First-principles data

optB86b-vdW gives an antiparallel bilayer of MoSe2 in AbA BaB stacking (atomic planes listed from the bottom, A/B/C for anions and a/b/c for cations) (remark: not checked against measurements; sensitive to the choice of valence shells) an interlayer gap Δz between the interfacial atomic planes of 3.175 Å. DFT (LDA) predicts that double-layer α-In2Se3 with an AcBbA lower layer (4-fold side up) and a BcCaB upper layer (4-fold side down) (under 1 GPa of vertical compressive stress, atomic planes lettered upward, capitals mark anions) (remark: not checked against measurements; a layer's own planes slip at some shifts, so it may keep its form only by symmetry) has an interlayer gap Δz between the interfacial atomic planes of 2.735 Å, an electrostatic potential step Δφ across the slab (vacuum above minus below) of -18.0 mV, an in-plane rigid-layer mode frequency of 16.3 cm-1, a LB mode frequency (rigid-layer approximation) of 28.4 cm-1 and a mean on-site electrostatic potential of the top layer with respect to that of the bottom layer of -19.6 mV. rev-vdW-DF2 predicts that bilayer HfSe2 (antiparallel, AbC AcB stacking) (under 2 GPa of vertical compressive stress, atomic planes lettered upward, capitals mark anions) (remark: not checked against measurements; sensitive to the choice of valence shells) has an interlayer gap Δz between the interfacial atomic planes of 2.886 Å. rev-vdW-DF2 predicts that a parallel bilayer of WSe2 in AbA BcB stacking (at -4% biaxial strain, sites lettered from the bottom, anions in capitals) (remark: not checked against measurements; sensitive to the choice of valence shells) has an interlayer gap Δz between the interfacial atomic planes of 3.248 Å.